trigonal AlGaN2 (P3m1, trigonal) / PET-OMAD-S (machine-learned potential) / V/N: 11 A^3/atom
cubic BaO6SrZr2 (Fm-3m, cubic) / optB88-vdW / V/N: 15 A^3/atom
monoclinic HfNiSi4Ti2 (Pm, monoclinic), at a pressure of 5 GPa / PET-OMat-S (machine-learned potential) / V/N: 15 A^3/atom
tetragonal Al5CuMoW (P4/mmm, tetragonal) / SevenNet-l3i5 (machine-learned potential) / V/N: 15 A^3/atom